DFT results

formula	system	theory	remark	quadrupole coupling constant C_Q of ¹¹⁵In [MHz]
non-crystalline InGaZnO4 formed by cooling at 270 kelvin per picosecond	In atom (bonded to 6 O; to 5 O without the defect; 2.48 Å from the defect) at interstitial H (charge -1; as a hydroxyl; nearest metals Zn at 2.3 Å, In at 2.5 Å, In at 2.6 Å, In at 2.7 Å and In at 2.9 Å)	HSE06 on r2SCAN geometries	such values missed their lab check, which had only other elements; a learned potential made the glass; metals trap two of the electrons, and in HSE06 such forms are almost never as stable as charge +1	160
amorphous In2O3	In atom (bonded to 5 O; 3.95 Å from the defect) at an O vacancy holding two H (charge +2; as one H on metal and a hydroxyl; the missing O was bonded to 4 In; nearest metals In at 1.9 Å, In at 2.2 Å, In at 2.3 Å, In at 2.5 Å and In at 3.7 Å)	LAK on r2SCAN geometries	such values missed their lab check, which had only other elements; a learned potential made the glass; the sign means little, as η is near 1	117
amorphous phase of In-Ga-Zn-O with 4:2:3 cation stoichiometry	In atom (bonded to 5 O; 3.99 Å from the defect) at an O vacancy (charge +2; the missing O was bonded to 2 In, 1 Ga and 1 Zn; nearest metals In at 2.0 Å, Zn at 2.3 Å, Ga at 2.3 Å, In at 2.7 Å and In at 3.4 Å)	HSE06 on r2SCAN geometries	such values missed their lab check, which had only other elements; a learned potential made the glass; the structure isn't a minimum in HSE06	211
amorphous phase of In-Ga-Zn-O with 10:1:1 cation stoichiometry	In atom (bonded to 5 O; 3.61 Å from the defect) at an O vacancy holding one H (charge +1; as H on metal; the missing O was bonded to 2 In, 1 Ga and 1 Zn; nearest metals In at 2.1 Å, Zn at 2.2 Å, In at 2.2 Å, Ga at 2.4 Å and In at 3.6 Å)	HSE06 on r2SCAN geometries	such values missed their lab check, which had only other elements; a learned potential made the glass; the sign means little, as η is near 1	-188